DFT results

Within hybrid DFT (HSE06), a neutral copper self-interstitial (Cuᵢ) in MoCu₃Te₄ (space group P4̄3m) (32-atom cell) is found to have a density of states N(E) averaged over approximately EF ± 0.4 eV of 0.593 states/eV per atom. Within BLYP, Ta2NiSi2 (space group C2/m) is found to have a density of states N(E) averaged over approximately EF ± 0.4 eV of 0.293 states/eV per atom. Within DFT (LDA), Ca₁₀PbSb₅ (space group Amm2) (middle pair) (remark: doubtful: the average over energy may be far from the value at the Fermi level itself, and can even change the other way) is found to have a density of states N(E) averaged over approximately EF ± 0.4 eV of 0.292 states/eV per atom. A neutral titanium monovacancy (V(Ti)) (6-fold site) in Ti₃C₂As (space group P6₃/mmc) (48-atom cell) was studied in hybrid DFT (HSE06), where its density of states N(E) averaged over approximately EF ± 0.4 eV equals 0.333 states/eV per atom. Ca₂PdAu₃Ga₄ (space group C222) was studied in SOGGA, where its density of states N(E) averaged over approximately EF ± 0.4 eV equals 0.412 states/eV per atom. Ti substituting for Y in Y2Sc6O (space group Fm-3m) (1 in 8) was studied in MS-PBEl, where its density of states N(E) averaged over approximately EF ± 0.4 eV equals 1.454 states/eV per atom. Within DFT (r2SCAN), Nb₃MnSe₆ (space group P6₃22) is found to have a density of states N(E) averaged over approximately EF ± 0.4 eV of 0.380 states/eV per atom and a largest atomic spin magnetic moment of 4.322 Bohr magnetons. Within WC, AgAuSn₂ (space group Pnnm) is found to have a density of states N(E) averaged over approximately EF ± 0.4 eV of 0.351 states/eV per atom. Within optB88-vdW, a neutral selenium monovacancy (V(Se)) (next to 2 Ta and 1 W) in TaWSe₄ (space group Pmma) (24-atom cell) (remark: doubtful: the average over energy may be far from the value at the Fermi level itself, and can even change the other way) is found to have a density of states N(E) averaged over approximately EF ± 0.4 eV of 0.364 states/eV per atom. ScVAu₄ (space group P4/mmm) was studied in DFT (r2SCAN), where its density of states N(E) averaged over approximately EF ± 0.4 eV equals 0.461 states/eV per atom, its spin polarization near EF equals 30.62 % and its largest atomic spin magnetic moment equals 2.123 Bohr magnetons. Within BLYP, Pt3In2 (space group P63/mmc) is found to have a density of states N(E) averaged over approximately EF ± 0.4 eV of 0.226 states/eV per atom. Within TM, a tungsten atom occupying a vanadium lattice site (W(V)) in VAu₃ (space group Pmmn) (1 in 8) is found to have a density of states N(E) averaged over approximately EF ± 0.4 eV of 0.762 states/eV per atom, a spin polarization near EF of 11.64 %, a total spin magnetic moment of the cell of 2.383 Bohr magnetons and a largest atomic spin magnetic moment of 2.056 Bohr magnetons. La₄PS₃ (space group I4/mmm) was studied in HSE12s, where its density of states N(E) averaged over approximately EF ± 0.4 eV equals 0.373 states/eV per atom. A silver atom occupying a nickel lattice site (Ag(Ni)) in SrNiAl₂ (space group R3m) (25% Ag) was studied in MS-PBEl, where its density of states N(E) averaged over approximately EF ± 0.4 eV equals 0.538 states/eV per atom. Within hybrid DFT (HSE06), a neutral oxygen interstitial (Oᵢ) in Nb₄NiInC₂ (space group P6̄m2) (32-atom cell) is found to have a density of states N(E) averaged over approximately EF ± 0.4 eV of 0.379 states/eV per atom. Within DFT-PBEsol, rock-salt InP (space group Fm-3m) is found to have a density of states N(E) averaged over approximately EF ± 0.4 eV of 0.449 states/eV per atom. A chromium atom occupying a vanadium lattice site (Cr(V)) in AlB2-type vanadium diboride (1 in 8) was studied in hybrid DFT (HSE06), where its density of states N(E) averaged over approximately EF ± 0.4 eV equals 0.269 states/eV per atom. A titanium atom occupying an yttrium lattice site (Ti(Y)) in YZrN₂ (space group P4/mmm) (1 in 8) was studied in DFT (r2SCAN), where its density of states N(E) averaged over approximately EF ± 0.4 eV equals 0.257 states/eV per atom. Within DFT (r2SCAN), Nb₃MoCo₂Cu₂ (space group P4mm) is found to have a density of states N(E) averaged over approximately EF ± 0.4 eV of 0.920 states/eV per atom. PtIn₂ (space group Fm3̄m) was studied in PBEsol+SOC, where its density of states N(E) averaged over approximately EF ± 0.4 eV equals 0.393 states/eV per atom. YRhAl₅ (space group P4/mmm) was studied in MS1, where its density of states N(E) averaged over approximately EF ± 0.4 eV equals 0.273 states/eV per atom. Within BEEF-vdW, a neutral germanium antisite on the arsenic site (Ge(As)) in SrRh₆GeAs₃ (space group P6̄m2) (33-atom cell) is found to have a density of states N(E) averaged over approximately EF ± 0.4 eV of 0.462 states/eV per atom. Within DFT-PBEsol, a neutral Pd vacancy (site 2 of 5) in Sc3Pd12Sn (space group P4/mmm) (32-atom cell) is found to have a density of states N(E) averaged over approximately EF ± 0.4 eV of 0.606 states/eV per atom. Within r2SCAN+D3(BJ), NbV7B8 (space group C2) is found to have a density of states N(E) averaged over approximately EF ± 0.4 eV of 0.340 states/eV per atom. A magnesium atom occupying a zinc lattice site (Mg(Zn)) in NiZnAs (space group F4̄3m) (1 in 8) was studied in r2SCAN+rVV10, where its density of states N(E) averaged over approximately EF ± 0.4 eV equals 0.425 states/eV per atom. A silver atom occupying a copper lattice site (Ag(Cu)) in Cu₂NiAsS₄ (space group I4̄2m) (1 in 8) was studied in hybrid DFT (HSE06), where its density of states N(E) averaged over approximately EF ± 0.4 eV equals 0.332 states/eV per atom. A neutral gallium antisite on the aluminum site (Ga(Al)) (next to 7 Al and 5 Ga) in Ga₅Al₇ (space group C2/m) (36-atom cell) was studied in DFT (LDA), where its density of states N(E) averaged over approximately EF ± 0.4 eV equals 0.418 states/eV per atom. Within DFT-PBEsol, O substituting for N (next to 3 Nb and 3 Ta) in Ta2Nb3CN4 (space group P-6m2) (1 in 16) is found to have a density of states N(E) averaged over approximately EF ± 0.4 eV of 0.272 states/eV per atom. Within HSE06+D3(BJ), a vanadium atom occupying a tungsten lattice site (next to 3 S and 3 Te) in ordered TaWS₃.₅Te₀.₅ (space group P3m1) (1 in 8) (remark: doubtful: the cells may differ in a second way, such as a distortion that only some of them made, so their differences needn't come from the stated change) is found to have a density of states N(E) averaged over approximately EF ± 0.4 eV of 0.340 states/eV per atom. A neutral boron monovacancy (V(B)) in BaYB₁₂ (space group Fm3̄m) (56-atom cell) was studied in MS0, where its density of states N(E) averaged over approximately EF ± 0.4 eV equals 0.092 states/eV per atom. Within DFT-PBEsol, a carbon atom occupying a nitrogen lattice site (C(N)) in SrIrBN (space group P4/nmm) (1 in 8) is found to have a density of states N(E) averaged over approximately EF ± 0.4 eV of 0.472 states/eV per atom. A neutral yttrium self-interstitial (Yᵢ) in Y₃Zn₁₁ (space group C2/m) (28-atom cell) was studied in DFT (r2SCAN), where its density of states N(E) averaged over approximately EF ± 0.4 eV equals 0.389 states/eV per atom.